Compound	Symmetry	Case	Functional	Nearest-neighbour Ru–N distance, charge state 0 [angstrom]	off-center displacement of Ru (charge state 0) [angstrom]	Nearest-neighbour Ru–N distance, charge state -1 [angstrom]	off-center displacement of Ru (charge state -1) [angstrom]	Nearest-neighbour Ru–N distance, charge state -2 [angstrom]	off-center displacement of Ru (charge state -2) [angstrom]
Al7BN8	Cm	Ru on Al's site, an ordered alloy, on the 4b site with 4 N neighbours at a mean 1.90 Å	DD-RSH-CAM	1.97	0.23	2.10	0.28	2.15	0.29